Computed values

Crystal; Space group; Functional; Result
HfCl; R-3m, No. 166; r²SCAN+D4; exfoliation energy 11.6 meV/Å²
SrCuP; P63/mmc; r²SCANh; magnetic moment 0.00 μB/atom